Calculations on Ag on Hf's site in monoclinic HfO2 (space group P21/c) (charge 0, spin 1/2, about C1 symmetry, nucleus: O with 2 Hf at 2.07 to 2.10 Å and 1 O at 2.36 Å, with the most spin) with PBEsol on HSE06 geometries yield a ¹⁷O A_iso of -24.9 MHz, an A_dip(¹⁷O) (A∥ = A_iso + 2A_dip) of -92.4 MHz, an e²qQ/h for ¹⁷O of -9.75 MHz and a spin-up minus spin-down electron count in the atom's Voronoi cell of 0.616 electrons.
Calculations on the band of the Hf-Cl stretch of Cl bonded to Hf (2 modes per cell) at the reacting site after the step O-HfCl3* + H2O2 → O-HfCl2(OOH)* + HCl (earlier: HfCl4 binds at O-H and loses Cl as HCl) on low-cristobalite SiO2(101) (single-silanol coverage: 4.9 nm⁻²) (slab model with a cell area of 1.6 nm²) with HSE06-D3(BJ) (remark: not checked against measurements; the product may have lower forms; less sure, as it couples to atoms that were held) yield an I_IR per cell (E ⊥ surface) of 41 km/mol.